MACE-MPA-0 (machine-learned potential) predicts that tetragonal ordered Cs0.5Rb0.5Os2O6 (I-4m2) (biaxial ε_∥ = -1%, (001) plane) has a volume of 15 Å³/atom.